First-principles data

1. IrPtCu2 in P4mm, no. 99: PET-OMat-S (machine-learned potential) formation energy from the elements 0.04 eV atom⁻¹